DFT results

Calculations on Ir3Co (100) (I4/mmm, #139) (d_slab = 7.5 Å) with mBEEF yield a net magnetic moment μ of 0.66 μB/atom.
With DFT (PBEsol), we obtain for the (010) surface of Sc3Mn2PdGe3 (Amm2) (22.5 Å film) (remark: not the ground state) a net magnetic moment μ of 0.56 μB/atom.
Calculations on WMo2Co2 (110) (I4mm, #107) (d_slab = 4.4 Å) with mBEEF yield a net magnetic moment μ of 0.32 μB/atom.
With DFT (PBEsol), we obtain for the (100) surface of U2Fe2Sn (P4/mbm) (3.6 Å film) (remark: doubtful) a net magnetic moment μ of 0.65 μB/atom.